Simulation summary

| crystal | space group | functional | theoretical density [g/cm3] | average nearest-neighbor distance [Å] | unit-cell parameter a [Å] | lattice parameter c [Å] | average first-shell bond length around the Cl site [Å] | lab value |
|---|---|---|---|---|---|---|---|---|
| LaCl3 | P63/mmc | HSE | 4.167 | 2.903 | 5.046 | 8.864 | 3.201 | LaCl3 (P63/m): density = 3.84 g/cm³ (298 K) |